When Ba2PrAlSe5 [Cmc21] (carriers: both) is calculated with DFT-HSE06 (remark: without spin-orbit coupling), the HSE06 conduction-band effective mass in the light-mass direction is 0.27 mₑ, the HSE06 electron effective mass along the heaviest direction is 1.40 mₑ, the n-type DOS effective mass m_d* at the HSE06 level is 0.54 mₑ, the assured conduction-band density of states effective mass at the HSE06 level is 0.54 mₑ, the N_v*K* (electrons, HSE06) is 1.3 and the assured HSE06 conduction-band complexity factor is 1.3.
We ran DFT-HSE06 on AgZnInTe3 [I-42d] (carriers: electrons) and found that its HSE06 conduction-band effective mass in the light-mass direction is 0.10 mₑ, its HSE06 electron effective mass along the heaviest direction is 0.10 mₑ, its assured conduction-band density of states effective mass at the HSE06 level is 0.09 mₑ, its N_v*K* (electrons, HSE06) is 0.9, its assured HSE06 conduction-band complexity factor is 0.9 and its smallest HSE06-calculated vertical energy difference between the electron band and the next band near the CB edge is 0.91 eV.
When chalcopyrite AgGaS2 [I-42d] (carriers: electrons) is calculated with DFT-HSE06, the HSE06 conduction-band effective mass in the light-mass direction is 0.20 mₑ, the HSE06 electron effective mass along the heaviest direction is 0.21 mₑ, the assured conduction-band density of states effective mass at the HSE06 level is 0.20 mₑ, the N_v*K* (electrons, HSE06) is 1, the assured HSE06 conduction-band complexity factor is 1 and the smallest HSE06-calculated vertical energy difference between the electron band and the next band near the CB edge is 1.38 eV.
When Ag2HgGeSeS3 [Cm] (carriers: electrons) is calculated with DFT-HSE06, the HSE06 conduction-band effective mass in the light-mass direction is 0.16 mₑ, the HSE06 electron effective mass along the heaviest direction is 0.18 mₑ, the assured conduction-band density of states effective mass at the HSE06 level is 0.16 mₑ, the N_v*K* (electrons, HSE06) is 0.9, the assured HSE06 conduction-band complexity factor is 0.9 and the smallest HSE06-calculated vertical energy difference between the electron band and the next band near the CB edge is 2.06 eV.
We ran DFT-HSE06 on BeGeN2 [Pna21] (carriers: electrons) and found that its HSE06 conduction-band effective mass in the light-mass direction is 0.33 mₑ, its HSE06 electron effective mass along the heaviest direction is 0.42 mₑ, its assured conduction-band density of states effective mass at the HSE06 level is 0.37 mₑ, its N_v*K* (electrons, HSE06) is 1, its assured HSE06 conduction-band complexity factor is 1 and its smallest HSE06-calculated vertical energy difference between the electron band and the next band near the CB edge is 1.28 eV.
When chalcopyrite ZnSnP2 [I-42d] (carriers: electrons) is calculated with DFT-HSE06, the HSE06 conduction-band effective mass in the light-mass direction is 0.12 mₑ, the HSE06 electron effective mass along the heaviest direction is 0.13 mₑ, the assured conduction-band density of states effective mass at the HSE06 level is 0.12 mₑ, the N_v*K* (electrons, HSE06) is 0.9, the assured HSE06 conduction-band complexity factor is 0.9 and the smallest HSE06-calculated vertical energy difference between the electron band and the next band near the CB edge is 0.00 eV.
When rock-salt PbSe (carriers: electrons) is calculated with DFT-HSE06, the HSE06 conduction-band effective mass in the light-mass direction is 0.07 mₑ, the HSE06 electron effective mass along the heaviest direction is 0.07 mₑ, the assured conduction-band density of states effective mass at the HSE06 level is 0.15 mₑ, the N_v*K* (electrons, HSE06) is 3, the assured HSE06 conduction-band complexity factor is 3 and the smallest HSE06-calculated vertical energy difference between the electron band and the next band near the CB edge is 1.57 eV.